DFT results

* amorphous phase of WO₃, reaction W-O + H2S → W-SH + H-O of one molecule with one W-O bond, for one 1.94 Å W–O bond chosen for its low-energy transition state, attacked W coordinated by 5 O, leaving O by 2 W, W–O–W angle 105°: transition-state theory on r²SCAN+rVV10 (remark: not checked against measurements; a learned potential made the glass; other bonds change too; its cells are open ones, with large voids; the search is unsure in glasses with a metal; the attacked bond doesn't fully break; no tunnelling or back reaction) log10 of the rate constant in s⁻¹ (once the molecule is beside the bond, 400 °C) 8.2, log10 of the rate constant in s⁻¹ (once the molecule is beside the bond, 900 °C) 10.2
* IGZO (P2/m, monoclinic), technetium at the gallium position, Ga and Zn ordered in rows, charge 0, spin 2, about Cs symmetry, nucleus: O with 2 Zn at 1.94 to 1.95 Å, 1 Ga at 2.02 Å and 1 Tc at 2.20 Å, 2.2 Å from the atom with the most spin: hybrid DFT (HSE06) principal ¹⁷O hyperfine value (smallest in size) -17.6 MHz, principal ¹⁷O hyperfine value (middle in size) -21.3 MHz, principal ¹⁷O hyperfine value (largest in size) -27.1 MHz, core-polarization part of the isotropic ¹⁷O hyperfine coupling 3.83 MHz
* wurtzite GaN (P63mc), Zn on Ga's site next to a vacancy of N, net spin 0 μB at charge +2 and 1 μB at charge +1: hybrid DFT (HSE06) (remark: one charge is never the lowest (negative U); such barriers missed their lab check, and real ones can be far lower) Marcus capture barrier (electron capture at charge +2) 0.45 eV, classical capture barrier from the configuration-coordinate curves (hole capture at charge +1) 0.00 eV, Marcus capture barrier (hole capture at charge +1) 0.00 eV
* Ti substituting for Ni at the NiAl(110)/Si-terminated 3C-SiC(111) coincidence interface, substitutional at the Ni site under greatest compression, 1.16 nm² per solute, 10:14 supercell matching, rotation 10.9°, in-plane strain in SiC of 1.4% and -0.6%: DFT (r2SCAN) (remark: not checked against measurements; an idealized interface, with no sites tried inside the SiC) segregation energy from a substitutional site in bulk NiAl (negative if bound) 0.01 eV
* Al–N bond cleavage in AlF₂(H₂O)-NHAl(OH)₂(H₂O) (a cluster model of AlN) by H₃PO₄ in aqueous solution, 3 added explicit waters, c(etchant) = 1 mol/L, via initial addition of the new group to the metal: ωB97M-V/C-PCM//B3LYP-D4 (remark: this method missed its lab check; rough, as its top isn't a saddle; the metal has fewer neighbors than in many solids, so may react far more easily than its film; the metal may hold too few waters; ωB97M-V's barriers on metals are below measured ones; forms with a further bridge, which can be much lower, were left out) Gibbs energy barrier at 25 °C (largest rise from the reactants or any minimum reached first) 47.5 kJ/mol, log10 of the Eyring rate per bond in s⁻¹ (25 °C, 1 mol/L of etchant) 4.5
* V_O + 2H defect close to the SiO₂/GaN(11̄00) interface, 0.7 Å into the a-SiO₂ from interface 1: hybrid DFT (HSE06) (remark: one site in one model) net spin moment (charge state 0) 0.00 μB
* Si₃₀B₈O₇₂ glass (a borosilicate with cation ratio B:Si = 4:15), reaction B-O + H2 → B-H + H-O of one molecule with one B-O bond, lowest of all such bonds tested: r²SCAN on r²SCAN+rVV10 geometries (remark: barely checked against measurements; the glass is a bond-switching model; probably about 0.2 eV too low, to judge by coupled cluster on molecules) transition-state energy (relative to the free gas and the empty glass) 1.87 eV
* reaction Zn(C2H5)2(g) + 1/4 [CuCl]4(g) → Cu(s) + Zn(C2H5)Cl(g) + 1/2 C2H4(g) + 1/2 C2H6(g): RPBE//rev-vdW-DF2 (remark: this method missed its lab check, putting depositions too far uphill) electronic reaction energy -0.93 eV, reaction free energy with each gas at 1 bar (200 °C) -1.38 eV, reaction free energy with each gas at 1 bar (300 °C) -1.47 eV, reaction free energy with each gas at 1 bar (400 °C) -1.55 eV
* amorphous In-Ga-Zn-O (In:Ga:Zn = 3:1:1), O atom (bonded to 3 In and 1 Ga; 3.90 Å from the defect) at interstitial H (charge +1; as a hydroxyl; nearest metals Zn at 2.3 Å, In at 2.6 Å, In at 2.6 Å, In at 2.6 Å and In at 3.0 Å): LAK on r²SCAN geometries (remark: such values missed their lab check; a learned potential made the glass; the structure isn't a minimum in HSE06; includes a lasting rearrangement of the glass) quadrupole coupling C_Q of ¹⁷O 2.44 MHz
* amorphous In-Ga-Zn-O (In:Ga:Zn = 2:3:1), O atom (bonded to 2 In and 1 Ga; 3.11 Å from the defect) at an O vacancy holding one H (charge -1; as H on metal; the missing O was bonded to 1 In and 2 Ga; nearest metals In at 1.8 Å, Ga at 1.8 Å, Ga at 2.4 Å, Zn at 2.8 Å and In at 2.9 Å): HSE06 on r²SCAN geometries (remark: such values missed their lab check; a learned potential made the glass; metals trap two of the electrons, and in HSE06 such forms are almost never as stable as charge +1) quadrupole coupling C_Q of ¹⁷O 5.32 MHz
* diffusion of the pair of substitutional S and a vacancy on Ni sites along the (111) twin boundary in MnP-type NiSi: DFT-PBEsol (remark: not checked against measurements) segregation energy from the same defect in bulk NiSi (negative if bound) -1.37 eV
* amorphous In-Ga-Zn-O (In:Ga:Zn = 1:3:6), O atom (bonded to 2 Ga and 1 Zn at 1.81 to 1.97 Å), no defects, quench #7: DFT (r2SCAN) (remark: such values missed their lab check; a learned potential made the glass) quadrupole coupling C_Q of ¹⁷O 4.64 MHz, field-gradient asymmetry η 0.59
* rutile germania (P4₂/mnm, tetragonal), molybdenum in an interstitial position, in the lowest-lying minimum on its diffusion path: DFT-PBEsol (remark: a rival form or path lies close; not checked against measurements) relaxation volume (charge +2, Fermi level at the valence band top) 31.0 Å³, relaxation volume (charge +2, Fermi level at the conduction band bottom) 47.4 Å³
* initially bare W(110), after adding 14.2 F per nm², one impact of a neutral 15 eV Ar atom, incident along the normal, aimed at a point 0.1 Å from the middle of the widest gap between the top atoms, on a line that passes 1.92 Å from F 1.6 Å above the top and 1.74 Å from F 1.2 Å above the top, slab at 0 K: DFT (r2SCAN) (remark: not checked against measurements; one trajectory, not a mean) lasting energy change (of the relaxed slab and whatever left it, at rest, over the untouched slab and the free projectile) 0.64 eV
* ruthenium monosilicide (Pm3̄m, cubic), lithium at the silicon position: DFT (r2SCAN) Bader charge of Li 0.84 e, magnetic moment of Li 0 μB, relaxation volume -3.0 Å³, shortest Li-Ru distance 2.59 Å, shortest Li-Si distance 2.84 Å
* amorphous In-Ga-Zn-O (In:Ga:Zn = 1:1:4), Zn atom (bonded to 4 O; 3.17 Å from the defect) at an O vacancy with one H 2.9 Å away (charge -1; as H on metal; the missing O was bonded to 4 Zn; the metals nearest to the vacant site are Zn at 1.1 Å, Zn at 1.6 Å, Zn at 2.2 Å, Zn at 3.2 Å and Zn at 3.3 Å): HSE06 on r²SCAN geometries (remark: such values missed their lab check; a learned potential made the glass; metals trap two of the electrons, and in HSE06 such forms are almost never as stable as charge +1; includes a lasting rearrangement of the glass) quadrupole coupling C_Q of ⁶⁷Zn 36.1 MHz
* bare TiN(100), ordered monolayer of the phosphonic acid C12H24F3O3P (R-PO(OH)2 → RPO3H* + ½ H2, R = 12,12,12-trifluorododecyl), 3.74 molecules per nm², 1 per cell: rev-vdW-DF2 (remark: this kind of calculation missed its lab check; such changes were mostly too negative) change in work function on coating 1.21 eV
* amorphous In-Ga-Zn-O (In:Ga:Zn = 2:1:1), Ga atom (bonded to 4 O; 3.22 Å from the defect) at an O vacancy with one H 2.1 Å away (charge -1; as H on metal; the missing O was bonded to 2 In and 1 Ga; the metals nearest to the vacant site are Ga at 1.5 Å, In at 1.7 Å, In at 2.3 Å, Ga at 3.8 Å and In at 3.9 Å): HSE06 on r²SCAN geometries (remark: such values missed their lab check; a learned potential made the glass; metals trap two of the electrons, and in HSE06 such forms are almost never as stable as charge +1) quadrupole coupling C_Q of ⁷¹Ga 17.6 MHz
* rhombohedral perovskite LAO, magnesium-nitrogen pair (Mg_{Al}–N_{O}), C1 geometry, q = +4: DFT (r2SCAN) mean distance from N to 2 O neighbours (for the defect's N) 1.293 Å, mean distance from Mg to 4 O neighbours (for the defect's Mg) 1.924 Å, net spin moment 0 μB
* boron nitride (F4̄3m, cubic), silicon in an interstitial position, in the q = +2 charge state: DFT (r2SCAN) distance from Si to N (the nearest N) 1.68 Å, stretching force constant between Si and N (the nearest N) 24.3 eV/Å², distance from Si to N (the 2nd to 3rd nearest N) 1.69 Å, stretching force constant between Si and N (the 2nd to 3rd nearest N) 22.7 eV/Å², distance from Si to N (the 4th nearest N) 1.73 Å, stretching force constant between Si and N (the 4th nearest N) 18.1 eV/Å²
* wurtzite aluminum nitride, potassium at the aluminum position, total magnetic moment 0 μB for q = 0 and 1 μB for q = -1: DD-r²SCAN (remark: the spin is unsure; may be a broken-symmetry spin state; such values missed their lab check) relaxation energy (charge 0, from the geometry of charge -1) 0.91 eV, Huang Rhys factor (charge 0, from the geometry of charge -1) 19, effective phonon energy (charge 0, along the 0/-1 configuration coordinate) 40 meV, relaxation energy (charge -1, from the geometry of charge 0) 0.92 eV, Huang Rhys factor (charge -1, from the geometry of charge 0) 19, effective phonon energy (charge -1, along the 0/-1 configuration coordinate) 43 meV
* second transition state in the aqueous oxidation of the Si-Si bond of SiH₂(SiH₃)-SiH₃ (a cluster model of silicon) by H₂O₂, 4 further explicit waters, etchant at 1 mol/L, multistep oxidation; at this point: Si-O forms, Si-Si breaks and O-O breaks: ωB97M-V/SMD//B3LYP-D4 Si-Si Wiberg bond order (bond to the leaving group) 0.81, intrinsic atomic orbital charge on the central Si 0.15 e, intrinsic atomic orbital charge on the leaving Si 0.60 e, Si-O Wiberg bond order (forming bond) 0.12
* hydroxylated (0001) slab of hexagonal La₂O₃ bearing 10.0 OH per square nanometer of surface, reaction O-H* + Si2Cl6 → O-Si(SiCl3)Cl2* + HCl (first ligand exchange; SiCl3 = trichlorosilyl), 1.20 nm² supercell: RPBE//r²SCAN+rVV10 (remark: r2SCAN+rVV10 missed its lab check on barriers; a higher saddle may lie on the way; a lower path may exist; the path ends above the lowest product, and the step's own rise may be far lower; the products lie above the transition state; the saddle covers only part of the step; the saddle may be that of another motion) overall barrier (largest rise from any state to a later one, desorption included) 1.03 eV
* diamond (carbon), nitrogen-vacancy pair (N_{C}–V_{C}), charge -1, C3v symmetry, atom: the defect's N, with 3 C as neighbours: RPBE at r²SCAN's lattice single-atom (Einstein) wavenumber (stiffest axis, with all other atoms held) 926 cm-1